Computed values

Zr3Pd2Al [P4/mmm, No. 123], Y(Zr) defect (next to 4 Al, 4 Pd and 4 Zr), substitution level 1/12 / DFT (LDA) / density of states N(E) averaged over approximately E_F ± 0.4 eV: 0.923 states/eV per atom
FrCsTeCl6 [F-43m] / PET-MAD-S 1.6 (machine-learned potential) / ΔE_f: -1.56 eV/atom
SrCaNH [Imma, No. 74] / DFT-PBEsol / incompressibility: 53 GPa
Sr2MgS3 [P-3m1, No. 164], (10-10) surface, 7.0 Å slab / DFT-HSE06 / surface formation energy: 0.78 J/m²